Computed values

GGA-PBEsol gives a slab model of the (10$\bar{1}$0) surface of Zn$_2$MgO$_3$ (~10 Å thick ({211} of the parent cubic lattice), outermost Zn replaced by Cd) a mean NN distance of 2.059 Å, a thickness t measured between outermost atomic centres of 9.852 Å and a d$_{NN}$ between a substituted site and the rest of the film of 2.182 Å.

r²SCAN predicts that the (100) surface of Nb2Rh5Pt5 (C2/m) (15.6 Å film) has a mean NN distance of 2.683 Å, a distance between the top and bottom atomic planes of the slab of 15.37 Å and a smallest interatomic separation of 2.603 Å.

HSE06 gives the (010) surface of lithium sulfide (Li$_2$S) (#62) (thickness t = 5.6 Å) a mean NN distance of 2.322 Å, a distance between the top and bottom atomic planes of the slab of 4.324 Å and a smallest interatomic separation of 2.288 Å.

r2SCAN+D3(BJ) gives a two-dimensional structure of HfSeTe (#8) (layer number N = 1) a mean NN distance of 2.734 Å, a thickness t measured between outermost atomic centres of 3.709 Å, a lattice parameter a of 3.877 Å and a length of lattice vector b of 33.51 Å.

HSE06 gives the (100) surface of Hg$_2$SnCs$_2$Te$_4$ (#12) (thickness t = 8.1 Å) a mean NN distance of 3.065 Å, a distance between the top and bottom atomic planes of the slab of 6.869 Å and a smallest interatomic separation of 2.752 Å.

r²SCAN gives the (010) surface of CuPtSb (Cmce) (12.0 Å film) a mean NN distance of 2.625 Å, a distance between the top and bottom atomic planes of the slab of 10.21 Å and a smallest interatomic separation of 2.576 Å.

r²SCAN predicts that the (110) surface of Cu$_2$NiIr (#99) (thickness t = 7.4 Å) has a mean NN distance of 2.455 Å, a distance between the top and bottom atomic planes of the slab of 5.476 Å and a smallest interatomic separation of 2.409 Å.

GGA-PBEsol gives a (101) film of TaAu (about 8 Å thick ({221} on the underlying cubic axes), with Hg for the outermost Au) a mean NN distance of 2.759 Å, a thickness t measured between outermost atomic centres of 6.700 Å and a d$_{NN}$ between a substituted site and the rest of the film of 3.008 Å.

r²SCAN predicts that the (100) surface of Ir$_2$Hf$_2$La (#139) (thickness t = 4.5 Å) has a mean NN distance of 2.599 Å, a distance between the top and bottom atomic planes of the slab of 2.335 Å and a smallest interatomic separation of 2.474 Å.

HSE06 predicts that the (10$\bar{1}$0) surface of NaICl$_2$ (#194) (thickness t = 15.2 Å) has a mean NN distance of 2.620 Å, a distance between the top and bottom atomic planes of the slab of 14.01 Å and a smallest interatomic separation of 2.553 Å.

GGA-PBEsol gives a (10-10) film of CaBi (about 13 Å thick, with Mg for the outermost Ca) a mean NN distance of 3.108 Å, a thickness t measured between outermost atomic centres of 8.945 Å and a d$_{NN}$ between a substituted site and the rest of the film of 2.969 Å.

r²SCAN predicts that the (010) surface of LaYPd2In4 (Amm2) (9.1 Å film) has a mean NN distance of 2.812 Å, a distance between the top and bottom atomic planes of the slab of 7.144 Å and a smallest interatomic separation of 2.721 Å.

GGA-PBEsol gives the (110) surface of RhPd4Ni4 (I4/mmm) (5.6 Å film) a mean NN distance of 2.526 Å, a distance between the top and bottom atomic planes of the slab of 3.670 Å and a smallest interatomic separation of 2.461 Å.

r²SCAN predicts that the (10$\bar{1}$1) surface of Ni$_6$MgGe$_6$ (#191) (thickness t = 7.6 Å) has a mean NN distance of 2.410 Å, a distance between the top and bottom atomic planes of the slab of 6.438 Å and a smallest interatomic separation of 2.325 Å.

GGA-PBEsol gives the (110) surface of AgNiCo$_2$ (#99) (thickness t = 7.3 Å) a mean NN distance of 2.395 Å, a distance between the top and bottom atomic planes of the slab of 6.058 Å and a smallest interatomic separation of 2.270 Å.

r²SCAN predicts that the (110) surface of Co$_2$HfSc (#123) (thickness t = 8.8 Å) has a mean NN distance of 2.623 Å, a distance between the top and bottom atomic planes of the slab of 6.765 Å and a smallest interatomic separation of 2.565 Å.

r²SCAN predicts that the (11$\bar{2}$0) surface of ordered ScSe$_{0.5}$S$_{0.5}$ (#160) (thickness t = 7.3 Å) has a mean NN distance of 2.521 Å, a distance between the top and bottom atomic planes of the slab of 5.887 Å and a smallest interatomic separation of 2.424 Å.

HSE06 predicts that the (010) surface of ordered In$_{0.75}$Ga$_{0.25}$P$_{0.75}$Sb$_{0.25}$ (#38) (thickness t = 20.9 Å) has a mean NN distance of 2.501 Å, a distance between the top and bottom atomic planes of the slab of 21.01 Å and a smallest interatomic separation of 2.362 Å.

HSE06 gives the (11-20) surface of MgPb3S4 (R-3m) (6.1 Å film) a mean NN distance of 2.599 Å, a distance between the top and bottom atomic planes of the slab of 4.148 Å and a smallest interatomic separation of 2.358 Å.

HSE06 gives the (010) surface of strontium metatantalate (SrTa$_2$O$_6$) (#12) (thickness t = 3.9 Å) a mean NN distance of 1.905 Å, a distance between the top and bottom atomic planes of the slab of 3.130 Å and a smallest interatomic separation of 1.798 Å.

r²SCAN predicts that the (100) surface of Al$_5$Cu$_3$ (#12) (thickness t = 13.9 Å) has a mean NN distance of 2.544 Å, a distance between the top and bottom atomic planes of the slab of 13.17 Å and a smallest interatomic separation of 2.496 Å.

GGA-PBEsol predicts that a (101) film of Ta4GeSi (about 8 Å thick, with Pd for the outermost Ge) has a mean NN distance of 2.576 Å, a thickness t measured between outermost atomic centres of 6.311 Å and a d$_{NN}$ between a substituted site and the rest of the film of 2.628 Å.

r²SCAN gives the (100) surface of ZnRh$_3$Hf$_4$ (#139) (thickness t = 4.6 Å) a mean NN distance of 2.609 Å, a distance between the top and bottom atomic planes of the slab of 2.568 Å and a smallest interatomic separation of 2.574 Å.

r²SCAN gives the (101) surface of PdS (P42/mmc) (9.1 Å film) a mean NN distance of 2.285 Å, a distance between the top and bottom atomic planes of the slab of 7.429 Å and a smallest interatomic separation of 2.241 Å.